{"formula": "Al(C2H5)3Br_ads → Al(C2H5)3_ads + Br_ads on aluminum-terminated Al3Ta(110)", "xc": "optB88-vdW//rev-vdW-DF2", "remark": "the same calculation in rev-vdW-DF2 missed its lab check; the barrier may be too low, as DFT didn't follow the whole path", "activation barrier from the adsorbed reactant [eV]": 0.39}
{"formula": "bare molybdenum(110)", "case": "reaction Mo(NtBu)2(NMe2)2 → Mo(NtBu)2(NMe2)* + NMe2* (Mo(NtBu)2(NMe2)2 = bis(tert-butylimido)bis(dimethylamido)molybdenum) at a full inhibitor layer of butanal (bound by butanal → C4H7O* + ½ H2; 5.9 per nm²), surface cell area 1.54 nm², p = 10 Pa", "xc": "transition-state theory on r²SCAN+rVV10", "remark": "not checked against measurements; a structure isn't fully relaxed; from a constrained structure, not a true saddle; with estimated vibrations", "Arrhenius activation energy of the reaction from the adsorbed state (250 °C) [eV]": 5.25, "log10 of the prefactor of the reaction from the adsorbed state in s⁻¹ (250 °C)": 8.5, "log10 of the rate constant of the reaction from the adsorbed state in s⁻¹ (250 °C)": -42.0, "log10 of the reaction probability per collision (250 °C)": -56.1}
{"formula": "non-crystalline HfF4", "case": "reaction HfH* + F* + H2(g) → HfH2* + HF(g) at a top Hf atom (originally bonded to 6 F), 1.39 nm² surface cell", "xc": "r²SCAN+rVV10", "remark": "not checked against measurements; one site of one small amorphous model", "reaction energy of the ligand's uptake [eV]": 1.91}
{"formula": "amorphous In2O3 (a-In2O3)", "case": "O atom (bonded to 4 In; 2.64 Å from the defect) at an O vacancy holding one H (charge +1; as H on metal; the missing O was bonded to 3 In; nearest metals In at 1.9 Å, In at 2.3 Å, In at 2.4 Å, In at 3.4 Å and In at 4.0 Å)", "xc": "HSE06 on r²SCAN geometries", "remark": "such values missed their lab check; a learned potential made the glass; the sign means little, as η is near 1", "quadrupole coupling C_Q of ¹⁷O [MHz]": -3.96}
{"formula": "reaction Ir(CH2CHCHCH2)(Cp)* + O* → Ir(CH2CHCHCH2)* + cyclo[CH(O)CHCHCHCH]* on Ir(211)", "xc": "rev-vdW-DF2", "remark": "the barrier may be far too high, as the path may not begin at the reactant's lowest pose; DFT didn't follow the whole path", "Ir-C distance in the transition state (breaking bond) [Å]": 2.14, "C-O distance in the transition state (forming bond) [Å]": 3.90, "magnitude of the transition state's imaginary frequency (rigid slab) [cm-1]": 109, "net Bader charge on the adsorbate in the transition state [e]": -1.04, "zero-point correction to the forward barrier [eV]": -0.16}
{"formula": "a Si dangling bond (backed by three O) near the interface of SiO2 on Si(110)", "case": "4.3 Å into the amorphous SiO2 from interface 2, total charge 0, reaction: Si• + HF → Si-F + H", "xc": "HSE06", "remark": "one path at one site in one model; the released atom ends up bonded, not free; may include a change elsewhere in the stack; not checked against measurements", "energy of the transition state relative to the neutral dangling bond alone and HF in the gas [eV]": 0.60, "reaction energy from separated reactants to separated products [eV]": -0.96}
{"formula": "Ru(C2H5)Cl(CO)3 adsorbed on Al-terminated RuAl(100)", "xc": "r²SCAN+rVV10//rev-vdW-DF2", "remark": "the same calculation in rev-vdW-DF2 missed its lab check; some starts fell apart, so it may be short-lived", "formation energy (against Ru(s), CH4(g), H2O(g), HCl(g) and H2(g)) [eV]": 5.18}
{"formula": "gaseous GeO", "case": "name: germanium monoxide", "xc": "ωB97M-V//ωB97X-D3(BJ)", "O 2p share of the orbital emptied by vertical ionization [%]": 61, "Ge 4s share of the orbital emptied by vertical ionization [%]": 17, "Ge 4p share of the orbital emptied by vertical ionization [%]": 16, "share of the orbital emptied by vertical ionization that lies outside the free atoms' occupied shells [%]": 4, "root-mean-square radius of the orbital emptied by vertical ionization [Å]": 1.5}
{"formula": "Hf(NH)(ads) → Hf(ads) + NH(ads) on HfN(100) with mixed Hf/N termination", "xc": "rev-vdW-DF2", "remark": "this method puts whole depositions too far uphill; the program warned about an electronic state", "reaction energy (each species adsorbed separately) [eV]": 2.16}
{"formula": "O vacancy near the interface of SiO2 on relaxed Si0.25Ge0.75(001)", "case": "0.1 Å into the Si0.25Ge0.75 from interface 1, total charge 0, reaction: Si-Si + H2O → Si-OH + H-Si", "xc": "RPBE + transition-state theory with a kT/h prefactor", "remark": "one path at one site in one model; not checked against measurements", "log10 of the zero-point-corrected forward rate per second (at 125 °C)": -9.8, "log10 of the zero-point-corrected forward rate per second (at 400 °C)": -0.3, "log10 of the zero-point-corrected reverse rate per second (at 125 °C)": -5.5, "log10 of the zero-point-corrected reverse rate per second (at 400 °C)": 2.2}
{"formula": "alpha-alumina", "sg": "R-3c", "case": "As_Al, charge 0, atom: O with 3 Al at 1.85 to 1.98 Å and 1 As at 2.14 Å, 2.1 Å from the defect", "xc": "r²SCAN", "Bader charge of O (ground state) [e]": -1.56, "change in the Bader charge of O (from the perfect crystal) [e]": 0.11}
{"formula": "a-In–Ga–Zn–O with cation ratio In:Ga:Zn = 1:2:1", "case": "Ga atom (neighbours O at 1.83, 1.83, 1.88 and 1.89 Å; nearest metal In at 2.99 Å; 4.7 Å from the defect) at an O vacancy (charge +1; the missing O was bonded to 1 In and 2 Ga; nearest metals Ga at 1.7 Å, In at 2.7 Å, Ga at 2.9 Å, Ga at 3.0 Å and Zn at 3.1 Å)", "xc": "LAK on r²SCAN geometries", "remark": "a learned potential made the glass; this form is never the stable one in HSE06", "net s spin on the atom (in its PAW sphere) [electrons]": 0.003, "net p spin on the atom (in its PAW sphere) [electrons]": 0.003, "net d spin on the atom (in its PAW sphere) [electrons]": 0.001}
{"formula": "2H-tungsten diselenide", "case": "Pt_W", "xc": "r²SCAN+rVV10 with HSE06 band edges", "remark": "spin-orbit coupling matters here, and is left out; less sure for a partly filled d or f shell", "transition level above valence band (0/-1) [eV]": 0.79, "transition level below conduction band (0/-1) [eV]": 0.72}
{"formula": "CuAl2 (copper dialuminide)", "sg": "I4/mcm", "case": "(100) face, outer planes as cut: Cu2/Al2/Al2/Cu2 at depths of 0.0/1.0/2.1/3.0 Å, axes: 6.0 × 6.0 × 4.9 Å", "xc": "RPBE//rev-vdW-DF2", "remark": "not checked against measurements", "surface energy (at mid-range chemical potentials) [J/m²]": 1.41}
{"formula": "Mn solute at the Σ9 (221)[1-10] STGB in fcc Cu", "case": "occupying Cu lattice sites, 5.21 solutes per nm²", "xc": "r²SCAN + Landauer transport", "remark": "this method missed its lab check on pure metals' clean boundaries; what a magnetic solute adds depends strongly on the functional; may not be converged", "specific resistance of one spin channel alone (spin up) [fΩ m²]": 0.482, "specific resistance of one spin channel alone (spin down) [fΩ m²]": 0.937}
{"formula": "reaction CH3CH(O)CH2N(CH2)CH2* → CH3CH(O)CH2NCH2* + CH2* on Ni-terminated δ-Ni2Si(100) (axes b < a < c)", "xc": "harmonic transition-state theory on RPBE//rev-vdW-DF2", "log10 of the forward rate constant in s⁻¹ (200 °C)": -0.3, "log10 of the forward rate constant in s⁻¹ (300 °C)": 2.1, "log10 of the forward rate constant in s⁻¹ (400 °C)": 3.8, "log10 of the backward rate constant in s⁻¹ (300 °C, per site at unit coverages)": 0.6}
{"formula": "gas-phase formation of Al(SiH3)F2 and HF from AlF3 and SiH4 by silylation", "xc": "PBE0-D3(BJ)//ωB97X-D3(BJ)", "remark": "not checked against measurements; the saddle lies below the separated products", "activation enthalpy at 298 K (from separated reactants, singlet path) [kJ/mol]": 134.0}
{"formula": "zinc- and zirconium-codoped wurtzite AlN, with 8.33% and 8.33% of cation sites occupied, respectively", "case": "(0001) film, equibiaxial strain -1%, one SQS realization, cell contents Al40Zn4Zr4N48", "xc": "r²SCAN+rVV10", "remark": "not checked against measurements", "longitudinal sound speed along c at open circuit [km/s]": 9.86}
{"formula": "amorphous SiO2 with 4.1 OH groups/nm²", "case": "C atom (in a molecule with no bond to the surface; bonded to 3 H and C) of intact adsorbed EtCOOH, coverage = 0.69/nm2", "xc": "HSE06 ΔSCF on r²SCAN+rVV10 geometries", "remark": "its lab check passed, but had no case like this; one small patch, and a learned potential made the glass; the surface is metastable, as it has a lower form", "core-level C 1s binding energy (from the vacuum level of the adsorbate-free surface, calibrated to one measured line) [eV]": 289.99}
{"formula": "initially bare (-111) surface of monoclinic HfO2 with sulfur replacing 10.7 oxygen atoms per square nanometer", "case": "1.31 nm² surface cell", "xc": "HSE06//r²SCAN+rVV10", "remark": "a rebuilt layer, which a real surface needn't reach", "highest occupied level of the slab's upper half (relative to vacuum) [eV]": -7.15, "lowest unoccupied level of the slab's upper half (relative to vacuum) [eV]": -4.23}
{"formula": "gas-phase dissociative electron attachment e⁻ + B(NHMe)3 → B(NHMe)2 + NHMe⁻", "xc": "CCSD(T)//ωB97X-D3(BJ)", "remark": "not checked against measurements", "thermochemical threshold energy at 0 K [eV]": 4.63}
{"formula": "gas-phase ion-pair formation e⁻ + SnMe3(NMe2) → SnMe2(NMe2)⁺ + CH3⁻ + e⁻", "xc": "PBE0-D3(BJ)//ωB97X-D3(BJ)", "remark": "not checked against measurements", "thermochemical threshold energy at 0 K [eV]": 8.77}
{"formula": "gamma′-Cu3Al", "case": "at the r2SCAN equilibrium geometry, lattice constants ordered a < c < b", "xc": "PBEsol", "mean Fermi velocity [×10⁵ m/s]": 10.0}
{"formula": "amorphous InGaZnO4 (a-InGaZnO4)", "case": "Ga atom (bonded to 5 O; to 4 O without the defect; 2.59 Å from the defect) at an O vacancy holding one H (charge -1; as H on metal; the missing O was bonded to 1 In, 1 Ga and 1 Zn; nearest metals In at 1.5 Å, Ga at 1.6 Å, Ga at 2.6 Å, Ga at 3.5 Å and Ga at 3.6 Å)", "xc": "r²SCAN", "remark": "not checked against measurements; a learned potential made the glass; the structure isn't a minimum in HSE06; metals trap two of the electrons, and in HSE06 such forms are almost never as stable as charge +1; without the cell's charged background, about 0.2 eV higher per unit of positive charge; with the core hole its sign may differ", "initial-state Ga 1s binding-energy shift (relative to its element's mean in the defect-free film) [eV]": -0.09, "initial-state Ga 1s binding-energy shift (relative to the same atom without the defect) [eV]": -0.17}